| Formula | Symmetry | Case | Functional | Remark | Result | experiment |
|---|---|---|---|---|---|---|
| monoclinic Al3GaB2N6 | Cm | neutral gallium-on-boron antisite defect (site 1 of 2), 36-atom supercell, referenced to the pure elements | LAK | doubtful: it includes the strain energy of another functional's geometry | formation enthalpy 0.80 eV | - |
| cubic AlCuCo | F-43m | (1 1 0) slab, film thickness 9.7 Å | DFT (PBE) | doubtful: it includes the strain energy of another functional's geometry | surface energy per unit area 1.33 J/m2 | - |
| tetragonal ordered Mg0.5Cd0.5O | P4/mmm | - | SevenNet-l3i5 (machine-learned potential) | - | bulk modulus B 139 GPa | - |
| orthorhombic KRbS3 | Cmc21 | - | SCAN | doubtful: it includes the strain energy of another functional's geometry | E_f -0.99 eV/atom | - |
| cubic barium fluoride | Fm-3m | (1 1 1) slab, film thickness 18.0 Å | DFT (PBE) | - | computed minimum direct band gap 6.141 eV | bulk BaF2 (fluorite, Fm-3m): smallest direct gap 11.0 eV (single crystal, Γ15-Γ1 interband transition, above exciton peak, reflection spectra) |
| 3R-molybdenum diselenide | R3m | two-dimensional (2D) nanosheet, 1 monolayer | GLLB-SC | - | harmonic mean of the directional hole effective masses 0.656 mₑ | - |
| trigonal ordered Sn0.5Ge0.5 | P-3m1 | antimony-for-germanium substitution, 1 of 18 replaced | rVV10 | doubtful: it includes the strain energy of another functional's geometry | ΔE_sub 0.17 eV | - |
| Cs2SnI6 | Fm-3m | (111) surface, 6.7 Å film | PET-MAD-S 1.6+D3(BJ) (machine-learned potential) | - | surface energy per unit area 0.14 J/m2 | - |
| orthorhombic ordered Ge0.25Si0.75 | Fmm2 | - | DFT (LDA) | doubtful: the gap is so narrow that the bands may be crossed or inverted | computed minimum direct band gap 0.308 eV | - |
| orthorhombic Mo2WTaSe8 | Pmm2 | neutral selenium-site vacancy (next to 2 Mo and 1 Ta), 24-atom supercell, referenced to the pure elements | PET-OMat-S (machine-learned potential) | doubtful: it includes the strain energy of another functional's geometry | formation enthalpy 2.75 eV | - |
| orthorhombic ordered Zr0.5Ti0.5Si | Pmn21 | (1 0 0) slab, film thickness 7.4 Å | DFT (PBEsol) | - | work function φ 3.79 eV | - |
| orthorhombic NbPb2ScO6 | Amm2 | neutral oxygen-site vacancy (next to 2 Sc), 30-atom supercell, referenced to the pure elements | DFT (PBE) | - | formation enthalpy 4.66 eV | - |
| C54-titanium disilicide | - | (0 0 1) slab, film thickness 10.6 Å | r2SCAN+D3(BJ) | - | density of states N(E) averaged over approximately EF ± 0.2 eV 0.530 states/eV per atom | - |
| I-copper tungsten sulfide | - | - | DFT (LDA) | doubtful: it includes the strain energy of another functional's geometry | E_f -0.53 eV/atom | - |
| trigonal Ge5Si | P3m1 | (11-20) slab, 4.0 Å layer with hydrogen surface passivation | DFT (PBE) | - | VBM depth below vacuum 4.97 eV | - |
| monoclinic Ag2GeS3 | Cm | neutral sulfur-site vacancy (next to 1 Ge), 36-atom supercell, referenced to the pure elements | DFT (PBEsol) | - | formation enthalpy 1.18 eV | - |